According to r2SCAN+rVV10, Au2 Bi1 Sb1 [R-3m] has a states at the Fermi level per eV per atom of its element (Au 5d) of 0.11, a states at the Fermi level per eV per atom of its element (Bi 6s) of 0.017, a states at the Fermi level per eV per atom of its element (Bi 6p) of 0.62, a states at the Fermi level per eV per atom of its element (Sb 5s) of 0.035 and a states at the Fermi level per eV per atom of its element (Sb 5p) of 0.61.
According to r2SCAN+rVV10, F4 H4 N1 Sc1 [Pnma] has an electrons per atom (filled shells, N 2p) of 4.2, a band centre from the valence band top (filled shells, N 2p) of -4.97 eV, an electrons per atom (filled shells, H 1s) of 0.4, a band centre from the valence band top (filled shells, H 1s) of -5.01 eV, an electrons per atom (filled shells, Sc 3d) of 1.0 and a band centre from the valence band top (filled shells, Sc 3d) of -1.97 eV.
At the r2SCAN with spin–orbit coupling level, Ba1 H8 Na2 Ni1 [P-3m1] shows a valence spin splitting of 0.00 meV, a valence spin splitting coefficient α of 0.00 eV Å, a conduction spin splitting of 0.00 meV and a conduction spin splitting coefficient α of 0.00 eV Å.
At the DFT-r2SCAN level, Al5 Co1 [I4/mcm] shows a mean Bader basin volume (Co) of 30.6 Å³ and a mean Bader basin volume (Al) of 12.2 Å³.
According to DFT-r2SCAN, Ca2Cu3Ga4Si [P-4m2] has a mean Bader charge (Ca) of 1.39 e, a mean Bader charge (Cu) of -0.51 e, a mean Bader charge (Ga) of -0.20 e and a mean Bader charge (Si) of -0.44 e.
At the DFT-HSE06 level, Ba1 Se1 Te1 [Amm2] shows a calculated band gap with spin-orbit coupling of 0.00 eV.
According to DFT-r2SCAN, Sc6In2C [Fm-3m] has an elastic constant (C11) of 125 GPa, an elastic constant (C12) of 51.9 GPa and an elastic constant (C44) of 67.9 GPa.
At the DFT-r2SCAN level, Ge2 Ni1 Zr1 [P4/nmm] shows a colour CIELAB (L*) of 78, a colour CIELAB (a*) of -2, a colour CIELAB (b*) of 3 and a colour CIELAB (C*) of 4.
At the r2SCAN with spin–orbit coupling level, aluminium monosulfide [C2/m] shows a valence spin splitting of 0.00 meV, a valence spin splitting coefficient α of 0.00 eV Å, a conduction spin splitting of 0.00 meV and a conduction spin splitting coefficient α of 0.00 eV Å.
At the DFT-r2SCAN level, As1 B1 O5 Pb1 [P3_1] shows an electrons per atom (filled shells, As 4s) of 0.6, a band centre from the valence band top (filled shells, As 4s) of -9.00 eV, an electrons per atom (filled shells, As 4p) of 1.2, a band centre from the valence band top (filled shells, As 4p) of -5.09 eV, an electrons per atom (filled shells, O 2p) of 4.9 and a band centre from the valence band top (filled shells, O 2p) of -3.02 eV.
At the DFT-r2SCAN level, As1 La1 O3 [P2_1/m] shows a bulk over shear modulus of 2.26, a longitudinal sound speed of 5.27 km/s, a transverse sound speed of 2.78 km/s, a mean sound speed of 3.11 km/s, a Debye temperature of 383 K and a minimum lattice thermal conductivity of 1.0 W/(m K).
According to r2SCAN+rVV10, K3 Sb2 Sc1 [Ibam] has a mean electron mass of 2.10 electron masses.
According to DFT-r2SCAN, Cu2 H6 K3 Na1 [P-3m1] has an electron mass (in the ab plane) of 0.91 m_e and an electron mass (along c) of 1.2 m_e.
At the r2SCAN shifted to the HSE06 gap level, Eu1 F6 La1 Na1 [P3] shows an onset of direct absorption at 1 per μm of 3.24 eV, a calculated onset above band gap of 0.02 eV, an onset of direct absorption at 10 per μm of 3.29 eV, a direct absorption at 589 nm of 0.00 per μm and an efficiency of an ideal solar cell 0.5 μm thick by direct absorption of 1.9 %.
At the r2SCAN+rVV10 shifted to the HSE06 gap level, Ag2 Cs1 I4 Na1 [I222] shows an onset of direct absorption at 1 per μm of 3.96 eV, a calculated onset above band gap of 0.86 eV, an onset of direct absorption at 10 per μm of 4.15 eV, a direct absorption at 589 nm of 0.00 per μm and an efficiency of an ideal solar cell 0.5 μm thick by direct absorption of 0.0 %.
According to DFT-r2SCAN, C1 Hf1 Sb1 Ti1 [P-3m1] has a calculated band gap of 0.0 eV.
At the DFT-r2SCAN level, tantalum digermanide [P4/nmm] shows an interband ε2 (3 eV) of 17 and an interband ε2 (5 eV) of 23.
According to DFT-HSE06, Mo3 Se6 Te2 W1 [P3m1] has a calculated band gap of 0.9 eV.
According to DFT-r2SCAN, La2Ni3RuSi4 [P-4m2] has an energy of formation of -0.8 eV per atom.
According to r2SCAN+rVV10, C7H5NO4 [P-1] has a mean Bader basin volume (C) of 9.7 Å³, a mean Bader basin volume (H) of 4.8 Å³, a mean Bader basin volume (O) of 15.4 Å³ and a mean Bader basin volume (N) of 6.4 Å³.
At the r2SCAN+rVV10 level, At2 Ra1 [Fm-3m] shows an energy of formation of -1.8 eV per atom.
According to DFT-r2SCAN, Au6 Pd3 Pt1 [P2_1/m] has a mean Bader basin volume (Pd) of 15.1 Å³, a mean Bader basin volume (Pt) of 16.9 Å³ and a mean Bader basin volume (Au) of 17.0 Å³.
At the DFT-r2SCAN level, Al2 Ni9 Sb1 [P4/mmm] shows a field gradient Vzz (Al) of -0.06 ×10²¹ V/m², a field gradient's asymmetry (Al) of 0.00, a quadrupole coupling size (Al) of 0.220 MHz, a highest NQR line (Al) of 0.066 MHz, a field gradient Vzz (Sb) of 6.02 ×10²¹ V/m² and a field gradient's asymmetry (Sb) of 0.00.
At the DFT-r2SCAN level, Ga3 Mg1 Pd4 [R-3m] shows a colour CIELAB (L*) of 74, a colour CIELAB (a*) of 18, a colour CIELAB (b*) of 12 and a colour CIELAB (C*) of 21.